Calculated properties

At the MACE-MPA-0 (machine-learned potential) level, γ-MoC in P-6m2 shows a lowest optical phonon frequency at Γ (imaginary shown as negative) of 441.3 cm-1.
According to DFT-PBE, PbSbAsO6 in P312, No. 149 has a lowest optical phonon frequency at Γ (imaginary shown as negative) of 74.65 cm-1, an average ε∞ of 4.524, a directionally averaged long-wavelength refractive index of 2.127 and an extraordinary minus ordinary refractive index of -0.039.
According to DFT-PBEsol, hexagonal barium chloride has a lowest optical phonon frequency at Γ (imaginary shown as negative) of 43.65 cm-1 and an average ε∞ of 3.394.
According to DFT-r2SCAN, ScInN2 in P4/mmm, No. 123 (+3.6% [110] uniaxial strain) has a lowest optical phonon frequency at Γ (imaginary shown as negative) of 64.10 cm-1.
According to DFT-PBEsol, Hg2SSe in P3m1, No. 156 has a lowest optical phonon frequency at Γ (imaginary shown as negative) of 21.94 cm-1.
According to DFT-r2SCAN, GeSi2 in Imma has a lowest optical phonon frequency at Γ (imaginary shown as negative) of 109.1 cm-1.
At the SevenNet-0 (machine-learned potential) level, Lu3InS4 in Pm-3m, No. 221 shows a lowest optical phonon frequency at Γ (imaginary shown as negative) of -41.60 cm-1.
At the PET-OMat-S (machine-learned potential) level, CeCu3GaAl in P2/m shows a lowest optical phonon frequency at Γ (imaginary shown as negative) of 81.57 cm-1.
At the DFT-PBE level, BaSrTi2O6 in P4mm shows a lowest optical phonon frequency at Γ (imaginary shown as negative) of -117.6 cm-1, an average ε∞ of 5.975 and a directionally averaged long-wavelength refractive index of 2.444. In experiments on Ba0.5Sr0.5TiO3 (alloy, Pm-3m), the electronic permittivity is 5.48 (298 K, square of refractive index, film deposited at 50% OMR, refractive index squared) and the refractive index is 2.37 (film, at 600 nm, 298 K).
At the rigid-ion Morse (force field) level, MgZnZr4O10 in Amm2, No. 38 shows a lowest optical phonon frequency at Γ (imaginary shown as negative) of -51.71 cm-1.
According to MACE-MPA-0 (machine-learned potential), CuIn2Sn2 in C2/c, No. 15 has a lowest optical phonon frequency at Γ (imaginary shown as negative) of 29.64 cm-1.
According to PBE+D3(BJ), antimony(III) telluride (Sb2Te3) in R-3m, No. 166 (uniaxially strained by +1.5% along [11-20], zero transverse strain) has a lowest optical phonon frequency at Γ (imaginary shown as negative) of 49.98 cm-1.